Simulation summary

formula & symmetry & case & functional & remark & result \\
\hline
reaction Ru(cyclo[CH2CHCHCHCHCH])(cymene)* → Ru(cymene)* + cyclo[CH2CHCHCHCHCH]* on Ru(10-11) & - & cymene: p-cymene & harmonic transition-state theory on r2SCAN+rVV10//rev-vdW-DF2 & the same calculation in rev-vdW-DF2 missed its lab check on barriers; the barrier may be too low, as DFT didn't follow the whole path; the barrier may be far too high, as the path may not begin at the reactant's lowest pose & log10 of the forward rate constant in s⁻¹ at 200 °C 2.1; log10 of the forward rate constant in s⁻¹ at 300 °C 4.1; log10 of the forward rate constant in s⁻¹ at 400 °C 5.5; log10 of the reverse rate coefficient in s⁻¹ per surface site at 300 °C, for unit coverages of the reacting species 0.6 \\
a-InGaZnO (In:Ga:Zn = 2:1:2) & - & In atom (bonded to 6 O; 3.34 Å from the defect) at an O vacancy holding one H (charge -1; as H on metal; the missing O was bonded to 3 In and 1 Ga; nearest metals Ga at 1.6 Å, In at 2.2 Å, In at 2.4 Å, In at 2.5 Å and Ga at 3.4 Å) & LAK on r2SCAN geometries & such values missed their lab check, which had only other elements; a learned potential made the glass; the structure isn't a minimum in HSE06; it may ionize in a larger cell; metals trap two of the electrons, and in HSE06 such forms are almost never as stable as charge +1 & C_Q(¹¹⁵In) -64 MHz \\
amorphous Al₂O₃ surface bearing 7.2 OH groups per nm² & - & reaction [C4H4N]* + MoCl5 → Cl* + [C4H4N]MoCl4 at a full inhibitor layer of pyrrole (bound by pyrrole + OH* → C4H4N* + H2O; 2.7 per nm²), less one molecule per cell,, surface cell area 1.11 nm², p = 10 Pa & transition-state theory on HSE06-D3(BJ)//r2SCAN+rVV10 & not checked against measurements; from a constrained structure, not a true saddle; its electronic state is in doubt; one patch of a glass that a learned potential made; the slab has a lower form; with estimated vibrations & Arrhenius E_a of the reaction from the adsorbed state at 400 °C 0.77 eV; common logarithm of the forward reaction rate coefficient (per second, from the adsorbed state) at 400 °C 7.4 \\
aqueous deprotonation step [GeF₄(OH)(H₂O)]⁻ → [GeF₄(OH)₂]²⁻ + H⁺ & - & - & ωB97M-V/SMD//B3LYP-D4 with 12 explicit outer waters plus a DLPNO-CCSD(T) correction found without them & the same calculation in ωB97M-V/SMD missed its lab check; the method's mean absolute error on like measurements is 1.9 log units & acidity constant pK_a at 25 °C 6.6 \\
Si dangling bond (backed by two N and one O) near the interface of SiO2 on Si3N4 & - & within non-crystalline Si₃N₄, 0.7 Å from interface no. 2 & r²SCAN & one site in one model; shallow levels aren't counted; its depth differs with its charge & lowest-formation-energy charge state with the Fermi level at the valence band edge of amorphous Si₃N₄ 1 e; stable charge state with the Fermi level at the conduction band minimum of a-Si₃N₄ -1 e \\
AlN(10-10) fully covered with Al–NH₂ and N–H groups (one adsorbate per top-layer Al or N) & - & band of the antisymmetric C-H stretch of CH3 bonded to N (the higher in wavenumber of 2 such; 2 modes per cell) at the reacting site after the step N-H* + Hf(NEtMe)4 → N-Hf(NEtMe)3* + HNEtMe, cell covering 0.9 square nanometres & r2SCAN+rVV10 & noisy force constants; the product may have lower forms & intensity-weighted ⟨ν̃_harm⟩ 3065 cm^-1; anharmonic frequency (Morse estimate) 2931 cm^-1; harmonic vibrational frequency upon H-to-D isotopic substitution 2265 cm^-1 \\
gas-phase reaction AlH(CH3)F → AlF + CH4 & - & - & r2SCAN+rVV10//PBE0-D3(BJ) & not checked against measurements & enthalpy of reaction at 298 K 68.8 kJ/mol \\
RP Sr₅Ti₄O₁₃ & - & (001) film clamped to the lattice of SrMoO3, space group Cmc21 & DD-PBE0 on r2SCAN+rVV10 geometries & not checked against measurements & calculated E_g 3.6 eV \\
gallium zinc oxide (amorphous, 1 Ga per 5 Zn) & - & O atom (bonded to 1 Ga and 2 Zn; 2.90 Å from the defect) at an O vacancy (charge +2; the missing O was bonded to 4 Zn; nearest metals Zn at 1.9 Å, Zn at 2.4 Å, Zn at 2.7 Å, Zn at 2.8 Å and Ga at 3.1 Å) & LAK on r2SCAN geometries & such values missed their lab check; a learned potential made the glass; includes a lasting rearrangement of the glass & NQCC C_Q for ¹⁷O 4.40 MHz \\
the gas-phase dissociation Hf(NMe2)(OH)3 → Hf(NMe2)(OH)2 + OH & - & - & PBE0-D3(BJ)//ωB97X-D3(BJ) & not checked against measurements & bond dissociation energy (BDE) at 0 K 5.45 eV \\
polar orthorhombic (Pca21) HfO2 with Cd on 9.38% of the cation sites and compensating vacancies on 4.69% of the O sites & - & stress-free, one quasi-random Hf29Cd3O61 cell & r²SCAN & not checked against measurements & ε_∞ (mean) 4.63 \\
Mo3Pd2N & P4132 & r2SCAN structure & r2SCAN + Boltzmann transport with a constant relaxation time & this method missed its lab check on Hall coefficients for a constant mean free path; the mean Hall coefficient's sign depends on the scattering that is assumed & low-field ordinary Hall constant at 295 K (positive if hole-like) -3.25 ×10⁻¹⁰ m³/C \\
Be-Si co-doped wurtzite AlN with 16.7% Be and 16.7% Si on the cation sites & - & stress-free, Al₃₂Be₈Si₈N₄₈ SQS supercell, one configuration, monodomain & GGA-PBEsol & not checked against measurements & stiffness tensor element c11 376 GPa; stiffness tensor element c12 125 GPa; stiffness tensor element c13 104 GPa; stiffness tensor element c33 362 GPa; stiffness tensor element c44 115 GPa \\
free pair of neutral magnesium and barium atoms & - & lowest-energy state found, separate α and β spatial orbitals & scalar-relativistic r2SCAN & - & expectation value of S² at a separation of 0.5 Å 2.03; expectation value of S² at a separation of 0.6 Å 2.01; expectation value of S² at a separation of 0.7 Å 2.23; expectation value of S² at a separation of 0.8 Å 6.01; expectation value of S² at a separation of 0.9 Å 6.00; expectation value of S² at a separation of 1 Å 6.00 \\
rutile GeO₂ & - & Ag_{Ge} center, most stable configuration of each charge state & HSE & not checked against measurements & relaxation volume in charge state -1 with the Fermi level at the valence band maximum 9.8 Å^3; relaxation volume of the defect with charge -1, electron chemical potential at the CBM 1.3 Å^3 \\
Ca-Hf co-doped wurtzite AlN with 25% Ca and 25% Hf on the cation sites & - & zero stress, single Al₂₄Ca₁₂Hf₁₂N₄₈ SQS, homogeneous polarization switching via the nonpolar h-BN-like phase & DFT-LDA & not checked against measurements & barrier height for polarization switching 61.7 meV per formula unit; energy difference between the reversed and initial states at fixed dopant positions -11.6 meV per formula unit; half of the polarisation reversal 2P_s along the c-axis 92.1 μC/cm2 \\
the gas-phase dissociative electron attachment e⁻ + GeHI2 → GeHI + I⁻ & - & - & r2SCAN-D4//ωB97X-D3(BJ) & not checked against measurements & thermochemical threshold E_th(0 K) -1.36 eV \\
CpH/Ni(111) & - & - & rev-vdW-DF2 & - & zero-point energy change on adsorption (ΔZPE) -0.01 eV; adsorbate net charge from Bader charge analysis -0.24 e; work function change upon adsorption at one adsorbate per 0.85 nm² -1.06 eV; highest harmonic vibrational frequency of the adsorbate 3065 cm^-1 \\
gas-phase dissociative ionization e⁻ + BMe(NMe3) → BMe⁺ + NMe3 + 2 e⁻ & - & - & r2SCAN-D4//ωB97X-D3(BJ) & not checked against measurements & thermochemical threshold E_th(0 K) 9.02 eV \\
gaseous RuO2I & - & name: iododioxoruthenium & ωB97M-V without VV10//ωB97X-D3(BJ) & - & magnitude of the dipole moment 1.18 D \\
amorphous SiO₂ (densified) containing one interstitial Na atom & - & E_F − E_VBM = E_g/2 & DD-PBE0 on r2SCAN geometries & not checked against measurements; the glass is a bond-switching model & q of the most stable charge state 1 e \\
amorphous In-Ga-Zn oxide (In:Ga:Zn = 1:1:4) & - & Ga atom (neighbours O at 1.79, 1.82 and 1.87 Å; H at 1.77 Å; nearest metal In at 3.18 Å; 1.77 Å from the defect) at an O vacancy holding two H (charge +2; as one H on metal and a hydroxyl; the missing O was bonded to 2 Ga and 1 Zn; nearest metals Ga at 1.8 Å, Zn at 1.9 Å, Ga at 2.0 Å, Ga at 3.2 Å and Ga at 3.4 Å) & LAK ΔSCF on r2SCAN geometries & not checked against measurements; a learned potential made the glass; without the cell's charged background, about 0.2 eV higher per unit of positive charge & Ga 2p chemical shift in binding energy, referenced to the average of all Ga sites in the defect-free film 0.41 eV \\
Ba₃Bi₄Li₄ & Immm, #71 & structure optimized with r2SCAN, axes chosen so that c > b > a & PBEsol + Boltzmann transport with a constant relaxation time & the same calculation in r2SCAN missed its lab check on Hall coefficients for a constant mean free path; without dispersion, so weakly bound layers or chains may lie too far apart; so anisotropic that a polycrystal's value can lie far from the mean & low-field Hall coefficient R_0 for H ∥ a at T = 295 K 16.0 ×10⁻¹⁰ m³/C; ordinary R_H at 295 K (H ∥ b, low-field limit, negative if electron-like) 89.6 ×10⁻¹⁰ m³/C; 295 K low-field ordinary Hall coefficient (B along c, electrons negative, holes positive) 5.91 ×10⁻¹⁰ m³/C; ordinary R_H at 295 K (low-field limit, directional average, negative if electron-like) 37.2 ×10⁻¹⁰ m³/C \\
GaInO₄Zn & P2/m, #10 & nearest-neighbor Si_{Ga}–V_{In} pair, Ga and Zn ordered in rows, charge -1, spin 1/2, on the In site with 6 O at a mean 2.19 Å, about C1 symmetry, nucleus: In with 6 O at 2.09 to 2.25 Å, 2.24 Å from the atom with the most spin & HSE & the isotropic part lacks core polarization & A_iso(¹¹⁵In) -70.9 MHz; axial component of the ¹¹⁵In hyperfine tensor, (A∥ − a_iso)/2 -2.12 MHz \\